First-principles data

wurtzite Al0.67Sc0.33N(0001) thin-film capacitor with its top and bottom Pt(111) electrodes shorted together, 8 cation planes thick, ordered alloy with zigzag chains of the rarer cation, fcc Pt strained to fit the film, abrupt single-domain model, with Si in place of all the outermost cations at its top interface, polarized toward the top interface, planes counted from the interface that the polarization points away from / r2SCAN+rVV10 (remark: not checked against measurements; an electrode reconstructed) / out-of-plane polar displacement of cations relative to anions in cation layer 7: 0.55 angstrom / out-of-plane polar displacement of cations relative to anions in cation layer 8: 0.82 angstrom
amorphous In-Ga-Zn oxide (In:Ga:Zn = 1:3:2), O atom (neighbours Ga at 1.83 Å (which has 4 O), Ga at 1.83 Å (5 O), Zn at 1.89 Å (4 O)), defect-free, quenched sample 4, 1 eV broadening, energy scale calibrated to ZnO's measured peak / r2SCAN with half a core hole (remark: not checked against measurements; a learned potential made the glass) / O K-edge XANES peak height (absolute cross section, peak 1 of 2): 1.38 Mb / σ_peak (O K-edge, 2nd of 2 peaks): 0.89 Mb
Ru_5/α-Al2O3(0001) (clean surface), most stable configuration found, no reaction with the surface / rev-vdW-DF2 (remark: the same calculation in r2SCAN+rVV10 missed its lab check) / energy gain per atom on clustering of isolated adatoms (positive if clustering is favourable): 2.51 eV / ΔE for detaching one adatom to infinite separation on the surface: 3.46 eV / excess energy per atom relative to the bulk metal: 2.61 eV / Eb = (E_slab + n E_atom − E_cluster/slab)/n: 4.55 eV / dissociation energy into adsorbed 3-atom and 2-atom clusters: 4.05 eV
ZnGaInO4 (P2/m), substitutional S impurity at the O site (S_{O}), ordered-cation cell, O site, neighbours 1 Ga + 3 In, d_avg = 2.15 Å, M = 1 μB (q = +5), M = 0 μB (q = +4), metastable at q = +4 / r2SCAN (remark: it has rearranged away from the named sites; one charge is never the lowest (negative U); an unsure charge correction; one charge would lose its carrier to a band; such barriers missed their lab check, and real ones can be far lower) / classical hole-capture energy barrier from the crossing of the configuration-coordinate curves, initial charge +4: 0.69 eV
clean copper (111) surface, reaction Hf(NMe2)4 → C8H23HfN4* + H* (by C-H scission; Hf(NMe2)4 = tetrakis(dimethylamido)hafnium) at a full inhibitor layer of thiophene (bound by thiophene → C4H3S* + ½ H2; 4.7 per nm²), less one molecule per cell,, supercell area of 1.48 nm² / r2SCAN+rVV10 (remark: not checked against measurements) / energy of the transition state with respect to the separated reactants: 0.38 eV / ΔE‡ (from the adsorbed state): 1.24 eV
Si(111) with an overlayer of SiO2, Si atom (bonded to 3 O at 1.61 to 1.65 Å and 1 Si at 2.45 Å; 1.2 Å from the defect's centre; 5.4 Å into the amorphous SiO2 from the interface) at an O vacancy (charge 0; 5.6 Å into the amorphous SiO2 from the interface) in a stack / r2SCAN ΔSCF on HSE06 geometries (remark: atoms' shifts narrowly missed their lab check; one small model of the interface; the frozen core made Si's shifts 12% too large in test molecules) / Si 2p binding energy shift with respect to the same atom without the defect: -0.74 eV
surface reaction MoF5(ads) + SiCl3(ads) → MoF4(ads) + SiCl3F(ads) on Si-terminated Mo3Si(110) / harmonic transition-state theory on optB88-vdW//rev-vdW-DF2 (remark: the same calculation in rev-vdW-DF2 missed its lab check on barriers; further bonds break past the saddle) / log10 of the site-normalized forward rate constant in s⁻¹ at unit coverages, 200 °C: 4.5 / log10 of the site-normalized forward rate constant in s⁻¹ at unit coverages, 300 °C: 6.0 / log10 of the site-normalized forward rate constant in s⁻¹ at unit coverages, 400 °C: 7.1
gaseous NFCl⁻, triplet, in loosely held pieces, anion of: chlorofluoronitrogen / ωB97X-D3(BJ) (remark: a ground state's spin is unsure) / ZPE correction: 0.081 eV